Task: estimate the transition-state theory on rev-vdW-DF2//r²SCAN+rVV10 result for the reaction Ru(tmm)(CO)3 → Ru(tmm)(CO)2* + CO* (Ru(tmm)(CO)3 = tricarbonyl(trimethylenemethane)ruthenium) at a full inhibitor layer of aniline (bound by aniline → C6H6N* + ½ H2; 3.5 per nm²) on W(110) + (2×1)-O(3-fold hollow) at θ = 1/2 (lateral cell area 1.70 nm², under 10 Pa of gas) (remark: not checked against measurements; from a constrained structure, not a true saddle; with estimated vibrations).
Answer: k_B T² d ln k/dT for the reaction from the adsorbed state at 250 °C 3.99 eV, base-10 logarithm of the unimolecular rate constant from the adsorbed state in s⁻¹ at 250 °C -27.4 and log10 of the reaction probability per impingement at T = 250 °C -42.5

Task: estimate the r²SCAN+rVV10 result for the reaction HfCp(NMe2)3 → C11H22HfN3* + H* (by C-H scission; HfCp(NMe2)3 = (cyclopentadienyl)tris(dimethylamido)hafnium) at a full inhibitor layer of butyl(dimethylamino)dimethylsilane (bound by SiMe2(nBu)(NMe2) → SiC8H20N* + ½ H2; 1.9 per nm²) on Ru (0001), bare (1.57 nm² periodic slab model) (remark: the inhibitors move aside, over an unknown barrier).
Answer: d_TS(C–H), reacting atoms 1.88 angstrom, d_TS(H–Ru), reacting atoms 3.75 angstrom and d_TS(C–Ru), reacting atoms 3.85 angstrom

Q: What does optB88-vdW//r²SCAN+rVV10 give for the reaction O-[C3H9Si]* + MoO2Cl2 → O-MoO2Cl* + [C3H9Si]Cl at a full inhibitor layer of (dimethylamino)trimethylsilane (bound by SiMe3(NMe2) + H* → SiC3H9* + C2H7N; 2.3 per nm²) on rutile SnO₂(110) with 4.7 nm⁻² terminal OH and 4.7 nm⁻² bridging OH (1.29 nm² periodic slab model) (remark: not checked against measurements; an unconfirmed saddle; sensitive to the slab's thickness)?
A: The apparent barrier (transition state vs. separated reactants) is 1.92 eV and the ΔE‡ (from the adsorbed state) is 2.32 eV.

Q: What does transition-state theory on r²SCAN+rVV10 give for Si(NCO)4 adsorbed on amorphous Si₃N₄, surface groups: 4.3 NH₂/nm² + 4.3 NH/nm² (1.16 nm² periodic slab model) (remark: not checked against measurements; one patch of a glass that a learned potential made; the slab has a lower form)?
A: The Arrhenius E_des for intact molecular desorption at 250 °C is 0.88 eV, the log10 of the desorption prefactor of the molecularly adsorbed species in s⁻¹ at 250 °C is 19.4, the lg(k_des/s⁻¹), molecular desorption, T = 150 °C is 9.0, the lg(k_des/s⁻¹), molecular desorption, T = 250 °C is 11.0 and the lg(k_des/s⁻¹), molecular desorption, T = 350 °C is 12.3.

Task: estimate the transition-state theory on rev-vdW-DF2//r²SCAN+rVV10 (no better than guessing on published processes) result for the initial uptake of tricarbonyl(2,3-dimethylbutadiene)ruthenium with no inhibitor on Si(100)-(2×1), with one NH2 and one H on each dimer, and every NH2 on the same side of the row versus methylated amorphous SiO2 (a model of SiOCH), with 2.8 Si-CH3 and 1.4 OH per nm² (P_prec = 10 Pa) (remark: this method missed its lab check on sticking probabilities; first steps on ideal surfaces, not a film's selectivity; one patch of a glass that a learned potential made; the limits are for a further step that takes 1 s or no time; the slab may have a lower form; this approach missed its lab check on selectivity; uptake on SiOCH may be too low).
Answer: lower end of the range for log10 of the nitrided Si over SiOCH uptake rate ratio at 250 °C -3.2, lower end of the range for log10 of the nitrided Si over SiOCH uptake rate ratio at 350 °C -2.4, upper limit of log10 of the uptake rate on nitrided Si over that on SiOCH at 250 °C -0.7 and upper limit of log10 of the uptake rate on nitrided Si over that on SiOCH at 350 °C 0.1

Task: estimate the optB88-vdW//r²SCAN+rVV10 result for (tert-butylimido)tris(dimethylamido)tantalum adsorbed on a full inhibitor layer of (dimethylamino)trimethylsilane (bound by SiMe3(NMe2) → SiC5H14N* + ½ H2; 2.0 per nm²), less one molecule per cell, on bare Mo(110) (1.54 nm² cell) (remark: not checked against measurements).
Answer: adsorption energy for molecular (undissociated) adsorption, negative if favourable -2.48 eV

Task: estimate the transition-state theory on r²SCAN+rVV10 result for the reaction ZnEt2 → ZnEt* + Et* (ZnEt2 = diethylzinc) at a full inhibitor layer of butanethiol (bound by BuSH → C4H9S* + ½ H2; 5.6 per nm²), less one molecule per cell, on pristine TiN(100) (lateral cell area 1.78 nm², under 10 Pa of gas) (remark: not checked against measurements; from a constrained structure, not a true saddle; other bonds change too; the inhibitors move aside, over an unknown barrier; the reference layer relaxed to a lower form; the top may be a constrained point on the way into the layer; with estimated vibrations).
Answer: log10 of the pre-exponential factor for the reaction from the adsorbed state in s⁻¹ at 250 °C 13.3 and base-10 logarithm of the unimolecular rate constant from the adsorbed state in s⁻¹ at 250 °C 4.6

Q: What does r²SCAN+rVV10 give for the reaction Hf(NMe2)4 → C8H23HfN4* + H* (by C-H scission; Hf(NMe2)4 = tetrakis(dimethylamido)hafnium) on pristine RuO₂(110) (1.18 nm² periodic slab model) (remark: r2SCAN+rVV10's magnetism here may be an artefact)?
A: The Bader partial charge on the reacting Ru atom in the transition-state structure is 1.65 e, the Bader partial charge on the reacting C atom in the transition-state structure is 0.59 e and the Bader partial charge on the reacting H atom in the transition-state structure is -0.12 e.